Computed values

The etch step (*Si)(*SiH)2SiH + H2(g) → (*Si)(*SiH)SiH2 + *SiH2 (H2 breaking the Si-Si chain bond) on H-covered Si(110) with one adatom bound to each topmost Si (in-plane cell area of 1.25 nm²) was studied in transition-state theory on HSE06-D3(BJ)//r²SCAN+rVV10 with a CCSD(T) cluster correction (remark: r2SCAN+rVV10 missed its lab check on barriers), where its log10 of the rate of passage through the TS in s⁻¹ per free site from the gas-phase reactant at 1 Torr and 25 °C equals -49.0, its log10 of the rate of passage through the TS in s⁻¹ per free site from the gas-phase reactant at 1 Torr and 250 °C equals -26.1 and its log10 of the rate of passage through the TS in s⁻¹ per free site from the gas-phase reactant at 1 Torr and 600 °C equals -13.9.

An O atom (bonded to 2 In, 1 Ga and 1 Zn; 3.82 Å from the defect) at an O vacancy (charge +2; the missing O was bonded to 2 In, 1 Ga and 1 Zn; nearest metals Zn at 1.9 Å, Ga at 2.0 Å, In at 2.3 Å, In at 3.1 Å and In at 3.6 Å) in a-InGaZnO₄ at a low density of 5.24 g/cm³ was studied in DFT (r2SCAN) (remark: such values missed their lab check; a learned potential made the glass; includes a lasting rearrangement of the glass), where its ¹⁷O NMR quadrupolar coupling parameter C_Q equals -3.40 MHz and its EFG tensor asymmetry equals 0.44.

Within HSE06 on r²SCAN geometries, a Ga atom (neighbours O at 1.82, 1.84 and 1.93 Å; H at 1.60 Å; nearest metal Ga at 2.71 Å; 1.6 Å from the defect) at an O vacancy holding one H (charge 0; as H on metal; the missing O was bonded to 3 Ga; nearest metals Ga at 1.6 Å, Ga at 2.1 Å, Ga at 2.1 Å, Zn at 3.4 Å and Ga at 3.5 Å) in amorphous Ga-Zn oxide (Ga:Zn = 2:1) (remark: not checked against measurements; a learned potential made the glass; this method's Ga and In couplings were 30 to 70% too small in two measured radicals; the isotropic part lacks core polarization; this form is never the stable one in HSE06) is found to have a ⁶⁹Ga Fermi-contact hyperfine constant of 740 MHz, a principal hyperfine parameter Aii(⁶⁹Ga), smallest by absolute value of 712 MHz, an intermediate-magnitude principal component of the gallium-69 hyperfine interaction of 714 MHz and a ⁶⁹Ga hyperfine coupling Azz (largest-magnitude principal value) of 795 MHz.

The reaction NH3(g) → NH2* + H* (dissociative adsorption; NH2 goes to the Ga atom and H to the N atom) at two bonded surface atoms (bare Ga and bare N) on adsorbate-free GaN(101̄0) (surface supercell of 1.32 nm²) was studied in HSE06-D3(BJ)//r²SCAN+rVV10 (remark: not checked against measurements), where its E_ads of the unreacted molecule (negative = bound) equals -1.64 eV.

Within ωB97M-V/SMD//B3LYP-D4, the aqueous oxidation of the Ge-Sn bond of Ge(OH)3-SnH3 (a cluster model of GeSn) by H2O2 (3 further explicit waters, etchant at 1 mol/L, multistep oxidation) (remark: this method missed its lab check; probably too high, as this functional overestimates saddles with a long O-O bond) is found to have a ΔG‡(25 °C, largest rise from reactants or any earlier minimum) of 129.2 kJ mol⁻¹, a common logarithm of the transition-state theory (TST) rate per bond per second in 1 molar etchant at 25 °C of -9.8 and a base-10 logarithm of the second-order rate constant per bond in L/(mol·s) from the Eyring equation at 25 °C and infinite dilution of -9.8.

Within PBE0-D3(BJ)//ωB97X-D3(BJ), the gas-phase dissociative electron attachment e⁻ + C3H8 → nPr + H⁻ (parent molecule: propane) (remark: not checked against measurements) is found to have a thermodynamic threshold energy at 0 K of 3.55 eV.

Within PBEsol (partly with r²SCAN force constants) + T-matrix and Boltzmann transport, the Alᵢ defect in 3C-SiC (defect charge +3, carrier-phonon scattering not included) (remark: the same calculation in r2SCAN missed its lab check on dopants that give free carriers; the defect's scattering is probably a little low; may not be converged in the phonon mesh) is found to have a defect concentration for a 10% reduction in lattice thermal conductivity at 300 K of 6.8e+18 cm^-3 and a defect concentration for a 50% reduction in lattice thermal conductivity at 300 K of 1.4e+20 cm^-3.

Ti-doped antipolar orthorhombic Pbca ZrO₂ with 6.25% of the cation sites occupied by Ti (epitaxial constraint: polar phase (111), biaxial strain -1%, orientation of lowest energy for this phase, 1 SQS, Zr₃₀Ti₂O₆₄) was studied in r²SCAN+rVV10 (remark: not checked against measurements), where its energy relative to the polar orthorhombic Pca2_1 film equals -15.5 meV per formula unit.

SiClI(a) → SiCl(a) + I(a) on the Si-terminated (101̄2) face of TaSi₂ was studied in optB88-vdW//rev-vdW-DF2 (remark: not checked against measurements; the surface itself rearranges), where its reaction energy with each species adsorbed separately equals -0.91 eV.

Within rev-vdW-DF2, the reaction CHNH2* → CHNH* + H* on Ru/Si-terminated CsCl-type RuSi(110) is found to have a r(N···H) of the scissile bond in the transition structure of 1.70 Å, a magnitude of the imaginary frequency at the transition state in the rigid-slab approximation of 518 cm^-1, a q_Bader(ads) at the TS of -0.22 e and a ZPE correction to the forward barrier of -0.25 eV.

Ir(111) with adsorbed SnCl₄ and no other surface species or termination layer (intact molecule, surface coverage 0.98 nm^-2) was studied in rev-vdW-DF2 (remark: partly dissociated, with a bond stretched by over 18%; at best metastable, as a reacted form is lower in r2SCAN+rVV10), where its length of the shortest adsorbate-to-surface Sn-Ir bond equals 2.66 Å.

An O atom (bonded to 2 In and 1 Ga; 3.99 Å from the defect) at an O vacancy holding one H (charge -1; as H on metal; the missing O was bonded to 2 In and 1 Ga; nearest metals In at 1.7 Å, In at 1.8 Å, In at 2.1 Å, In at 3.0 Å and In at 3.6 Å) in amorphous indium gallium zinc oxide with an atomic ratio of In:Ga:Zn = 4:1:1 was studied in HSE06 on r²SCAN geometries (remark: such values missed their lab check; a learned potential made the glass; it may ionize in a larger cell; metals trap two of the electrons, and in HSE06 such forms are almost never as stable as charge +1), where its ¹⁷O NMR quadrupolar coupling parameter C_Q equals 4.69 MHz.

BaAg₂Sn₂ in I4/mmm, tetragonal (r2SCAN-optimized geometry) was studied in DFT (r2SCAN), where its resistivity–mean free path product for transport along a, constant-λ approximation equals 19.3 ×10⁻¹⁶ Ω m², its resistivity–mean free path product for transport along c, constant-λ approximation equals 13.1 ×10⁻¹⁶ Ω m² and its ρ×λ figure of merit (constant mean free path, from the isotropic average of the conductivity tensor) equals 16.7 ×10⁻¹⁶ Ω m².

Within r²SCAN+rVV10, a free-standing (101) slab of polar orthorhombic (Pca21) Hf₀.₅Zr₀.₅O₂ with 8 cation layers (alternating hafnium and zirconium planes, polar along c, strained +3% in both in-plane directions, both faces bare) (remark: not checked against measurements) is found to have a bulk energy difference ΔE (equally strained parent crystal minus unstrained monoclinic P21/c) of 102.6 meV per cation.

The O-O pair (interstitial O) in Ru in P63/mmc (96-site supercell, 2.15 Å apart, sharing 2 host neighbours, each O beside 4 Ru) was studied in PBEsol on rescaled r²SCAN geometries (remark: not checked against measurements; the interaction reaches far, so further shells and periodic images may matter), where its pair binding energy (positive when binding is favorable) equals -0.133 eV.

an isolated neutral Ca–V atom pair (lowest electronic state found, unrestricted calculation) was studied in scalar-relativistic MP2 (remark: less sure, as one determinant describes the pair poorly; unlike r2SCAN's), where its net number of unpaired electrons at 1.6 Å equals 1.